Computed values

[PBE0-D3(BJ)//ωB97X-D3(BJ)] gas-phase dissociative ionization e⁻ + Sn(allyl)Me3 → Sn(allyl)Me2 + CH3⁺ + 2 e⁻ (remark: not checked against measurements): 0 K thermochemical limit for the reaction = 12.82 eV
[hybrid DFT (HSE06)] polar Pca2₁ ZrO2 with cation-site fractions of 12.5% Sc and 12.5% Nb, fully relaxed Zr24Sc4Nb4O64 supercell, one special quasi-random structure (remark: not checked against measurements): isotropic aggregate bulk modulus, (KV + KR)/2 = 179 GPa, shear modulus (Voigt–Reuss–Hill average) = 101 GPa
[optB86b-vdW] antiparallel SnSe2 homobilayer with the stacking sequence AbC AcB, site letters run upward through the stack, cations lowercase and anions uppercase (remark: not checked against measurements; sensitive to the choice of valence shells): vertical distance between the nearest atomic planes of adjacent layers = 2.904 Å
[DFT-PBEsol] Pt [Fm-3m], adsorbed atomic H on the (111) surface, unreconstructed, with the A step (close-packed, with a square microfacet), on the vicinal (557) surface with terraces 13.6 Å wide, one H per 8.3 Å of step, with H at the step, bonded to 2 Pt of the step's edge: vertical position with respect to the bulk-terminated step edge (positive upward) = 0.74 Å, in-plane offset Δx from the unrelaxed step edge in the step-down direction = 0.37 Å, d_min(H-Pt) = 1.75 Å
[CCSD(T)//ωB97X-D3(BJ)] the gas-phase dissociative electron attachment e⁻ + RuEt(CO)2 → Ru(CO)2⁻ + C2H5 (remark: not checked against measurements): 0 K thermochemical limit for the reaction = 1.16 eV
[CCSD(T)//ωB97X-D3(BJ)] gas-phase dissociation MoMe(CO)3 → Mo(CO)3 + CH3 (remark: not checked against measurements): BDE(0 K) = 1.60 eV
[DD-r2SCAN] 4H-SiC, oxygen dopant on a carbon site (O_{C}), cubic-like C lattice site (k), N↑ − N↓ = 1 at charge +1 and 0 at charge 0 (moments in μB), local-minimum but not lowest-energy structure at charge +1 (remark: such values missed their lab check): E(q = +1, Req of q = 0) − E(q = +1, Req of q = +1) = 1.50 eV, Huang–Rhys factor in charge state +1, starting from the geometry of charge state 0 = 38, accepting-mode phonon energy ħΩ for charge state +1, along the +1/0 configuration coordinate = 37 meV, E(q = 0, Req of q = +1) − E(q = 0, Req of q = 0) = 0.52 eV, Huang–Rhys factor in charge state 0, starting from the geometry of charge state +1 = 13, accepting-mode phonon energy ħΩ for charge state 0, along the +1/0 configuration coordinate = 34 meV
[DFT (r2SCAN)] diamond (C), silicon diffusing interstitially, path: the lowest for long-range travel, charge 0 (remark: a change of spin could lower the barrier; this method missed its lab check): migration barrier at a hydrostatic volumetric strain of -1.5% = 6.545 eV, migration barrier at a hydrostatic volumetric strain of +1.5% = 6.683 eV, activation energy for migration in the most favorable orientation, (001) biaxial strain of -2% = 7.071 eV, activation energy for migration in the most favorable orientation, (001) biaxial strain of +2% = 7.034 eV, minimum hopping barrier among orientations at ε = -1% under uniaxial stress σ ∥ [110] = 6.512 eV, minimum hopping barrier among orientations at ε = +1% under uniaxial stress σ ∥ [110] = 6.517 eV
[transition-state theory on ωB97M-V with Lindemann falloff] gas-phase reaction CH3NC(CH3)NCO → CH3NCCH2 + NHCO (remark: this method missed its lab check on main-group rates): base-10 logarithm of the reaction rate constant in s⁻¹ at 300 °C in N2 at 100 Pa = -2.6
[PBEsol + Boltzmann transport with a constant mean free path] Na3B20 [Cmmm], structure optimized with r2SCAN, axes chosen so that b > a > c (remark: the same calculation in r2SCAN missed its lab check; a component's sign depends on the scattering that is assumed; so anisotropic that a polycrystal's value can lie far from the mean): ordinary low-field Hall coefficient RH for B ∥ a at 295 K (negative for electrons) = 34.7 ×10⁻¹⁰ m³/C, initial slope dρ_H/dB of the ordinary Hall resistivity for B ∥ b at 295 K (negative if electron-like) = 9.57 ×10⁻¹⁰ m³/C, RH (ordinary, B → 0, B ∥ c, T = 295 K, negative if electron-like) = -0.966 ×10⁻¹⁰ m³/C, direction-averaged initial slope dρ_H/dB of the ordinary Hall resistivity at 295 K (negative if electron-like) = 14.4 ×10⁻¹⁰ m³/C
[rev-vdW-DF2//r2SCAN+rVV10] HfCl4 adsorbed on Si(110)-(1×1)-H with monolayer H termination of the top Si atoms, molecular adsorption, coverage 0.80 nm⁻² (remark: not checked against measurements): adsorption energy (negative if bound) = -0.35 eV
[DFT (r2SCAN)] rock-salt HfC [Fm-3m]: a-axis lattice constant = 4.641 Å; vs experiment: a = 4.65 Å (fcc)
[LAK + defect scattering theory] TiSi2 [Cmcm], titanium-on-silicon antisite (Ti_{Si}), Si (4c), 1NN: Si, 2.38 Å (remark: not checked against measurements): orientationally averaged specific residual resistivity (dilute limit) = 38.6 μΩ cm per at.%
[DFT (r2SCAN)] Ti_Ni at the (011) twin boundary of MnP-type NiSi, substituted for the most compressed Ni atom, one solute atom per 0.66 nm² of grain boundary (remark: not checked against measurements): E_seg vs. substitutional solute in bulk NiSi (E_seg < 0: segregation favored) = 0.27 eV
[HISS] an O vacancy in amorphous Ga-Zn oxide (Ga:Zn = 1:2), 156-atom sample no. 5 (remark: a learned potential made the glass; not checked against measurements): (+2/0) charge transition level below the conduction band minimum, between the most stable site of each charge state = 0.45 eV
[r2SCAN+rVV10] glassy SiO2, reaction Si-O + H2S → Si-SH + H-O of one molecule with one Si-O bond, product of attack on a representative 1.62 Å Si–O bond, attacked Si initially coordinated by 4 O, leaving O by 2 Si at 142° to that bond (remark: a learned potential made the glass): net atomic charge on the attacked Si (Bader) = 3.10 e, leaving O Bader charge = -1.46 e, Bader charge of the molecule-derived S = -0.63 e, QTAIM charge of the transferred H atom = 0.66 e
[DFT (r2SCAN)] polar Pca2₁ HfO2 with cation-site fractions of 6.25% Y and 6.25% Nb, (001) film, εxx = εyy = -2%, single SQS cell (Hf28Y2Nb2O64) (remark: not checked against measurements): εr^S (static, mean) = 21.2, out-of-plane static dielectric constant at fixed strain = 22.2, mean electronic dielectric constant = 4.80, static dielectric constant along the long a axis at fixed strain = 18.8, static relative permittivity εr along the b axis at constant strain = 22.4, polar-axis (c) static dielectric constant, strain-clamped = 22.2
[HSE06 + transition-state theory with r2SCAN prefactors] an O vacancy in amorphous In-Zn oxide (In:Zn = 1:5), 150-atom sample no. 6 (remark: a learned potential made the glass; not checked against measurements): lg(D / cm² s⁻¹) at 100 °C, Fermi level at EC, with trapping at charge 0 = -16.2, lg(D / cm² s⁻¹) at 200 °C, Fermi level at EC, with trapping at charge 0 = -13.2, lg(D / cm² s⁻¹) at 300 °C, Fermi level at EC, with trapping at charge 0 = -11.3, lg(D / cm² s⁻¹) at 400 °C, Fermi level at EC, with trapping at charge 0 = -10.0
[transition-state theory on PBEsol with r2SCAN+rVV10's prefactor] one adsorbed Ir atom at a B-type step (triangular microfacet) of Ir(111) with an alternating Ir–Al step edge (remark: the same calculation in r2SCAN+rVV10 missed its lab check on barriers; the adatom is metastable, as it's lower once it enters or rearranges the surface; the added element's arrangement is assumed): step-down hop rate per path at 25 °C = 0.0082 s⁻¹, step-down hop rate per path at 100 °C = 6.5 s⁻¹, step-down hop rate per path at 250 °C = 13000 s⁻¹, step-down hop rate per path at 400 °C = 890000 s⁻¹
[PBE0-D3(BJ) on r2SCAN+rVV10 geometries] amorphous SiOCN with 11 at.% H (Si40O40N18C10H14 model), reaction Si-C + HF → Si-F + H-C of one molecule with one Si-C bond, at a representative 1.86 Å Si–C bond, attacked Si coordinated by 2 O, 1 N and 1 C, leaving C by 2 H and 2 Si at 109°, 110° and 112° to the bond (remark: the glass is a bond-switching model): computed supercell bandgap at the Γ point prior to insertion of the molecule = 6.46 eV, computed band gap Eg of the simulation cell (Γ point, pre-reactive complex) = 6.47 eV, computed gamma-point energy gap of the simulation cell at the TS geometry = 6.46 eV, computed zone-center band gap of the reacted supercell = 6.49 eV
[PBE0-D3(BJ)//ωB97X-D3(BJ)] the gas-phase ion-pair formation e⁻ + LaH2(NH2) → LaH(NH2)⁺ + H⁻ + e⁻ (remark: not checked against measurements): 0 K thermochemical limit for the reaction = 7.42 eV
[r2SCAN+rVV10] short-circuited MoN(0001)/HfO2(111)/MoN(0001) capacitor with a polar Pca2_1 film and N-terminated electrodes, 6 cation planes thick, NiAs-type MoN strained to fit the film, abrupt single-domain model, polarization counted from cubic fluorite, at the interface that the polarization points away from (remark: not checked against measurements; the electrode is strained by up to 5.9%; an electrode reconstructed): number of contacts per unit area between film Hf and electrode Mo atoms = 6.7 per nm², d_min(Hf_film–Mo_electrode) = 3.62 Å, average contact length d_avg from hafnium in the film to molybdenum in the electrode = 3.79 Å
[RPBE//rev-vdW-DF2] Mo(321) with adsorbed BHI (remark: the same calculation in rev-vdW-DF2 missed its lab check): formation energy referenced to gas-phase BH3, HI and H2 = -2.28 eV
[LC-ωPBE-D3(BJ)/SMD//B3LYP-D4] aqueous oxidation of the Si-H bond of Si(OSiH3)3-H (a cluster model of silicon's native oxide) by H2O2 with F⁻, multi-step oxidation pathway, 3 extra explicit waters, 1 mol L⁻¹ pre-associated etchant (remark: this method missed its lab check): activation free energy at 25 °C (largest rise from the reactants or any earlier minimum) = 131.9 kJ/mol, common logarithm of the transition-state theory (TST) rate per bond per second with 1 molar pre-associated etchant at 25 °C = -10.3